First-principles data

transition-state theory on ωB97M-V//r2SCAN+rVV10 gives the reaction O-H* + InMe3 → O-InMe2* + CH4 (InMe3 = trimethylindium) at a full inhibitor layer of (dimethylamino)trimethylsilane (bound by SiMe3(NMe2) + H* → SiC3H9* + C2H7N; 2.8 per nm²) on amorphous SiO2 with 4.1 OH per nm² (1.45 nm² cell, gas at 10 Pa) (remark: not checked against measurements; one patch of a glass that a learned potential made; the slab has a lower form; with estimated vibrations) a log₁₀ of the net reaction rate per surface site (s⁻¹) at 150 °C, side reactions ignored of -11.0, a log₁₀ of the net reaction rate per surface site (s⁻¹) at 250 °C, side reactions ignored of -9.4 and a log₁₀ of the net reaction rate per surface site (s⁻¹) at 350 °C, side reactions ignored of -8.3.

optB88-vdW//rev-vdW-DF2 predicts that HCOOH* → HCO* + OH* on Ru(10-11) (remark: the same calculation in rev-vdW-DF2 missed its lab check) has an activation energy from the adsorbed reactant of 0.21 eV and a transition-state energy referenced to the vapor-phase reactant of -0.86 eV.

r2SCAN with semicore states predicts that an O atom (bonded to 2 In, 1 Ga and 1 Zn at 1.96 to 2.35 Å) in InGaZnO4 (amorphous, quench rate = 3 K/ps) (sample 3, generated by quenching, no defect introduced) (remark: such values missed their lab check; a learned potential made the glass) has a ¹⁷O QCC (C_Q) of 2.85 MHz.

r2SCAN+rVV10 gives Se-substitutional B in freestanding ML 2H-WSe2 (remark: not checked against measurements) a formation energy when neutral (from α-B and solid Se) of 3.43 eV.

optB88-vdW//r2SCAN+rVV10 predicts that the reaction [C2H5O]* + HfCl4 → Cl* + [C2H5O]HfCl3 at a full inhibitor layer of ethanol (bound by EtOH + OH* → C2H5O* + H2O; 5.9 per nm²), less one molecule per cell, on OH-terminated amorphous HfO2 (6.7 OH nm⁻²) (1.19 nm² supercell) (remark: not checked against measurements; one patch of a glass that a learned potential made; the separated products may be too high) has an overall reaction energy, separated reactants to separated products of -0.38 eV.

r2SCAN+rVV10 gives the reaction Sn (second layer) + Si (top layer) → Sn (top layer) + Si (second layer) (direct exchange between the top two layers; the two bonded atoms swap places directly, with no adatom or vacancy to help) on H-covered Si(001)-2×1 (2.36 nm² cell) (remark: not checked against measurements) an energy of reaction of 0.04 eV.

PBE0-D3(BJ)//ωB97X-D3(BJ) predicts that e + Si(OH)4 → OH + Si(OH)3+ + 2e (dissociative ionization, gas phase) (remark: not checked against measurements) has a thermochemical threshold at 0 K of 12.43 eV.

B2GP-PLYP-D3(BJ)//ωB97X-D3(BJ) predicts that gaseous MoBr5 (name: molybdenum pentabromide) (remark: not checked against measurements; a ground state's spin is unsure) has an adiabatic ionization potential of 8.37 eV.

r2SCAN+rVV10 gives GaS monolayer, free-standing, with one top-side S point vacancy and one K atom (transition-state structure for through-plane migration across the sheet) an out-of-plane position relative to the sheet centre plane of -2.43 Å, a Bader charge of K of 0.78 e, a m_Hirshfeld(K) of 0.04 μ_B, a M_tot of 1 μ_B, a shortest K–S distance d_min of 2.73 Å and an E_def of the sheet of 4.72 eV.

r2SCAN+rVV10//rev-vdW-DF2 predicts that the reaction RhCl(CO)2* + Al* → Rh(CO)2* + AlCl* on Al/Rh-terminated RhAl(110) (remark: the same calculation in rev-vdW-DF2 missed its lab check; close to its periodic image, so may depend on the cell's size) has an ETS − EIS, with the reactants adsorbed separately as the initial state of 0.44 eV.

RPBE//r2SCAN+rVV10 gives the reaction SiH2Cl2(g) → SiHCl2* + H* (dissociative adsorption) at two neighbouring rebonded atoms at a step's foot (bare Si and bare Si) on clean 2×1-reconstructed Si(001) surface containing rebonded SB steps (4.73 nm² surface cell) (remark: not checked against measurements; a structure isn't fully relaxed; its electronic state is in doubt; the steps were kept buckled, though a level form with spins is lower in some methods) an energy change on going from the separated reactants to the product of -1.65 eV.

r2SCAN+rVV10 gives Y–Ce co-doped polar o-phase ZrO2 (Pca2_1) with Y on 6.25% and Ce on 3.12% of cation sites, compensated by vacancies on 1.56% of O sites (unstressed, a single quasi-random Zr29Y2CeO63 supercell, uniform P reversal in which polar and spacer layers trade places) a transition-state volume per cation of 34.48 Å³ and a calculated band-gap energy (at the transition state) of 2.3 eV.